Simulation summary

Q: What does r²SCAN+rVV10 give for a freestanding (010)-oriented nonpolar Pbcn Hf$_{0.5}$Zr$_{0.5}$O$_{2}$ thin film with a thickness of 4 cation layers (bare slab with cations ordered in alternating Hf and Zr planes, Miller indices for a 4.9 × 5.7 × 5.2 Å cell) (remark: not checked against measurements)?
A: The mean d(M–O_2c) on the higher-E$_{vac}$ face is 2.02 Å, the avg. O Bader charge (bound to 2 cations, higher-E$_{vac}$ face) is -1.28 e, the mean d(M–O_3c) on the higher-E$_{vac}$ face is 2.09 Å and the avg. O Bader charge (bound to 3 cations, higher-E$_{vac}$ face) is -1.32 e.